First-principles data

Task: estimate the SevenNet-0 (machine-learned potential) result for Sr2ZrPbO6 (P21/c).
Answer: E_form -2.51 eV per atom